surface reaction CH2CCHCCH* + O* ⟶ CHCCHCCH* + OH* on the Mo(321) slab by rev-vdW-DF2 (remark: not checked against measurements) => reaction energy with each species adsorbed separately 0.31 eV
added In atom in a-SiO2, charge state q = +1, electron chemical potential at midgap, average over the cells' most stable sites by r²SCAN+rVV10 on r²SCAN geometries (remark: not checked against measurements; a learned potential made the glass) => E_sol vs. bulk In 0.29 eV, E_sol vs. isolated In atom -2.35 eV
Si(100)-(2×1), with one H on each dimer atom, etch step (*Si)2(*SiH)SiCl + H2O(g) → (*Si)2SiCl(OH) + *SiH2 (H2O breaking the Si-Si dimer bond), 1.18 nm² cell by transition-state theory on r²SCAN+rVV10 (remark: this method missed its lab check on barriers) => base-10 logarithm of the reaction rate in s⁻¹ per unoccupied site, starting from the gaseous reactant at 1 Torr and 25 °C -15.8, base-10 logarithm of the reaction rate in s⁻¹ per unoccupied site, starting from the gaseous reactant at 1 Torr and 250 °C -8.1, base-10 logarithm of the reaction rate in s⁻¹ per unoccupied site, starting from the gaseous reactant at 1 Torr and 600 °C -3.8, log₁₀[k(25 °C)/s⁻¹] for reaction from the adsorbed complex -10.0, log₁₀[k(250 °C)/s⁻¹] for reaction from the adsorbed complex -0.9
bare NiAl(110) surface, Cl atom (bonded to Al and 2 Ni of the surface) of reacted SiMeCl3 (split into CH3Cl2Si (on Ni) and Cl (on Al and Ni)), at a coverage of 1.08/nm² by RPBE ΔSCF on r²SCAN+rVV10 geometries (remark: not checked against measurements; other products may be lower) => core-level Cl 2p3/2 binding-energy shift (relative to Cl bonded to Si in gaseous SiMeCl3, after adding the adsorbate-free surface's work function) -2.64 eV
pair of neutral Ag and Hg atoms in vacuum, collision: head-on, energy: CM frame, electronic state: lowest found by scalar-relativistic PBE0 (remark: not checked against measurements) => minimum approach distance at an energy of 1 eV 2.226 Å, minimum approach distance at an energy of 3 eV 2.046 Å, minimum approach distance at an energy of 10 eV 1.803 Å, minimum approach distance at an energy of 30 eV 1.557 Å, minimum approach distance at an energy of 100 eV 1.269 Å, minimum approach distance at an energy of 300 eV 1.008 Å
pristine W(110), C atom (in C8H13Pt; bonded to 3 H and Pt, and to W of the surface) of reacted Pt(MeCp)Me3 (split into C8H13Pt (on W) and CH3 (on W)), at a coverage of 0.88/nm² by RPBE ΔSCF on r²SCAN+rVV10 geometries (remark: its lab check passed, but had no case like this; other products may be lower) => C 1s binding energy (referenced to the Fermi level, calibrated to one measured line) 283.94 eV
gas-phase reaction CH3C(CH2)CCH → CH2CCCH + CH3 by RPBE//PBE0-D3(BJ) => molar enthalpy of reaction at 298 K 321.4 kJ mol⁻¹
a Si dangling bond (backed by three Si) near the interface of HfO2/SiO2 on Si(001), 0.6 Å into the Si from interface 4, the lower (001) face of Si against SiO2, total charge 0, reaction: Si-H → bare Si + H on a nearby anion by HISS + transition-state theory with a kT/h prefactor (remark: one path at one site in one model; the products have a lower arrangement; the same calculation in HSE06 missed its lab check) => base-10 logarithm of the reverse rate constant (s⁻¹) including zero-point energy at 125 °C 10.8, base-10 logarithm of the reverse rate constant (s⁻¹) including zero-point energy at 400 °C 11.9